DFT results

r²SCAN run on Cu-for-Si substitution at the (114)[11̄0] symmetric tilt grain boundary in WSi₂ with the C11b structure, solute coverage of one atom per 0.82 nm² (remark: not checked against measurements) finished: segregation energy from a substitutional site in bulk WSi2 (negative if bound) (most stable site) = -0.94 eV
r²SCAN run on Cl-for-Si substitution at the CSL interface of tetragonal WSi₂(110) and WC-type TaN(0001) (Ta-terminated), substitutional at the Si site under greatest compression, 0.71 nm² per solute, 4:9 supercell matching, rotation 0.2°, in-plane strain in TaN of 3.1% and 2.3% (remark: not checked against measurements; an idealized interface, with no sites tried inside the TaN) finished: segregation energy from a substitutional site in bulk WSi2 (negative if bound) = -0.01 eV